When RhZnSb (F-43m, cubic) is calculated with GGA-PBEsol, the mean density of states in a window of roughly ±0.4 eV centred on EF is 0.549 states/eV per atom.
When a Ce dopant on a Nb site (4-fold site) in γ-Nb₄N₃ (12.5% Ce) is calculated with GGA-PBEsol, the mean density of states in a window of roughly ±0.4 eV centred on EF is 0.593 states/eV per atom.
We ran r²SCAN+rVV10 on a neutral Ni vacancy (next to 4 Co, 6 Fe and 2 Ni) in Fe₄Co₃Ni₃ (Pm, monoclinic) (40-atom cell) (remark: doubtful: the cells may differ in a second way, such as a distortion that only some of them made, so their differences needn't come from the stated change) and found that its mean density of states in a window of roughly ±0.4 eV centred on EF is 0.755 states/eV per atom, its spin polarisation near the Fermi level is -66.02 %, its net spin magnetic moment per cell is 74.34 Bohr magnetons and its largest single-site spin moment (m_max) is 2.949 Bohr magnetons.
We ran vdW-DF2 on Pt substituting for Ir (site 2 of 2) in MoIr2 (Pnma) (1 in 16) and found that its mean density of states in a window of roughly ±0.4 eV centred on EF is 0.605 states/eV per atom.
When hR24-WB3 (R-3m) is calculated with r²SCAN, the mean density of states in a window of roughly ±0.4 eV centred on EF is 0.093 states/eV per atom.
When a Cu dopant on a Pd site (site 1 of 3) in Pd₃Ni₅Ge₄ (Pm, monoclinic) (1 in 6) is calculated with HSEsol, the mean density of states in a window of roughly ±0.4 eV centred on EF is 0.309 states/eV per atom.
When Sr2La6LiMg3 (I4mm) is calculated with GGA-PBEsol, the mean density of states in a window of roughly ±0.4 eV centred on EF is 1.302 states/eV per atom and the mixing enthalpy with respect to P4/mmm SrLa₃Mg₂ and P4/mmm SrLa₃Li₂ is 2.375 meV/atom.
When a neutral Pt vacancy in ZrPtPd₂ (P4/mmm, tetragonal) (32-atom cell) is calculated with GGA-PBEsol (remark: doubtful: the average over energy may be far from the value at the Fermi level itself, and can even change the other way), the mean density of states in a window of roughly ±0.4 eV centred on EF is 0.472 states/eV per atom.
When Zr₂GaN (R3m, rhombohedral) is calculated with HISS, the mean density of states in a window of roughly ±0.4 eV centred on EF is 0.299 states/eV per atom.
We ran r²SCAN+D3(BJ)+SOC on Ti₃NbN (Pm-3m, cubic) and found that its mean density of states in a window of roughly ±0.4 eV centred on EF is 0.604 states/eV per atom.
We ran GGA-PBEsol on a neutral Sb-on-Ti antisite in Zr3TiSb2As2 (P3m1) (32-atom cell) and found that its mean density of states in a window of roughly ±0.4 eV centred on EF is 0.395 states/eV per atom.
We ran r²SCAN on Au₁₂Ag₃Zn (P4/mmm, tetragonal) and found that its mean density of states in a window of roughly ±0.4 eV centred on EF is 0.274 states/eV per atom.
We ran r²SCAN+rVV10 on Pd2Au5Ag (Pbam) and found that its mean density of states in a window of roughly ±0.4 eV centred on EF is 0.329 states/eV per atom.
When pentaniobium trisilicide (I4/mcm, tetragonal) is calculated with OFR2, the mean density of states in a window of roughly ±0.4 eV centred on EF is 0.414 states/eV per atom.
We ran GGA-PBEsol on Ba₂Au (I4/mmm, tetragonal) and found that its mean density of states in a window of roughly ±0.4 eV centred on EF is 0.880 states/eV per atom.
When Hf₅MoN₆ (P-6m2, hexagonal) is calculated with optB88-vdW, the mean density of states in a window of roughly ±0.4 eV centred on EF is 0.396 states/eV per atom.
When CuRu4Ni3 (P2/m) is calculated with GGA-PBEsol, the mean density of states in a window of roughly ±0.4 eV centred on EF is 1.301 states/eV per atom.
When a Si dopant on a Mo site in MoAl₅ (C2/c, monoclinic) (1 in 6) is calculated with HSE06, the mean density of states in a window of roughly ±0.4 eV centred on EF is 0.280 states/eV per atom.
When Se substituting for Te (site 1 of 2) in Y4SiGeTe2 (P2/m) (1 in 8) is calculated with LDA, the mean density of states in a window of roughly ±0.4 eV centred on EF is 0.250 states/eV per atom.
When Mn₂Fe₄CoNi₂Pd₃ (Pmm2, orthorhombic) is calculated with HSE06, the mean density of states in a window of roughly ±0.4 eV centred on EF is 0.297 states/eV per atom, the spin polarisation near the Fermi level is -35.34 % and the largest single-site spin moment (m_max) is 4.080 Bohr magnetons.
We ran GGA-PBEsol on an Al dopant on a Co site (site 2 of 3) in Fe₇Co₅Ni₂ (P4/mmm, tetragonal) (10% Al) and found that its mean density of states in a window of roughly ±0.4 eV centred on EF is 0.988 states/eV per atom, its spin polarisation near the Fermi level is -64.35 %, its net spin magnetic moment per cell is 54.35 Bohr magnetons and its largest single-site spin moment (m_max) is 2.759 Bohr magnetons.
We ran r²SCAN+rVV10 on a neutral Pt vacancy (next to 7 Ni and 5 Pt) in Pt₇Ni₅ (P2/m, monoclinic) (24-atom cell) and found that its mean density of states in a window of roughly ±0.4 eV centred on EF is 0.987 states/eV per atom, its spin polarisation near the Fermi level is -44.36 %, its net spin magnetic moment per cell is 13.07 Bohr magnetons and its largest single-site spin moment (m_max) is 1.029 Bohr magnetons.
We ran r²SCAN+D3(BJ)-ATM on ScCu4P2 (P42/mnm) and found that its mean density of states in a window of roughly ±0.4 eV centred on EF is 0.246 states/eV per atom.
When a neutral N vacancy (site 1 of 5) in Hf6Zr2C3N5 (Cm) (48-atom cell) is calculated with GGA-PBEsol, the mean density of states in a window of roughly ±0.4 eV centred on EF is 0.255 states/eV per atom.
When a Ta dopant on an Al site (next to 3 C) in Al₈C₃N₄ (R-3m, rhombohedral) (1 in 24) is calculated with HSE06, the mean density of states in a window of roughly ±0.4 eV centred on EF is 0.102 states/eV per atom.
When a Nb dopant on a Cr site in Ba₂ZrCrO₆ (Fm-3m, cubic) (1 in 4) is calculated with r²SCAN, the mean density of states in a window of roughly ±0.4 eV centred on EF is 0.231 states/eV per atom, the spin polarisation near the Fermi level is 99.95 %, the net spin magnetic moment per cell is 7 Bohr magnetons and the largest single-site spin moment (m_max) is 2.114 Bohr magnetons.
We ran r²SCAN on Sn₂GeTe₃Se (Cm, monoclinic) and found that its mean density of states in a window of roughly ±0.4 eV centred on EF is 0.366 states/eV per atom, its G_VRH is 15.29 GPa, its Young's modulus (Voigt–Reuss–Hill average) is 40.13 GPa, its max. Γ phonon freq. (computed cell) is 183.0 cm⁻¹, its mixing enthalpy with respect to C2/m Sn₂GeTe₄ and C2/m Sn₂GeSe₄ is -0.725 meV/atom and its isotropic Poisson ratio (VRH) is 0.312.
When hexagonal zirconium(II) oxide is calculated with HSE06, the mean density of states in a window of roughly ±0.4 eV centred on EF is 0.025 states/eV per atom.
When a neutral Ir vacancy (site 1 of 3) in La₂Ir₅B₄ (Fmmm, orthorhombic) (33-atom cell) is calculated with r²SCAN+SOC, the mean density of states in a window of roughly ±0.4 eV centred on EF is 0.257 states/eV per atom.
When a Pb dopant on a Ta site in TiTaW₆ (P4/mmm, tetragonal) (1 in 4) is calculated with r²SCAN, the mean density of states in a window of roughly ±0.4 eV centred on EF is 0.584 states/eV per atom.
We ran rMS-RPBEl on a Ta dopant on a Ti site in TiMo₄ (R-3m, rhombohedral) (1 in 7) and found that its mean density of states in a window of roughly ±0.4 eV centred on EF is 0.552 states/eV per atom.
We ran GGA-PBEsol on a neutral Mo-on-N antisite in ZrMo₃C₂N₂ (C2/m, monoclinic) (32-atom cell) and found that its mean density of states in a window of roughly ±0.4 eV centred on EF is 0.350 states/eV per atom.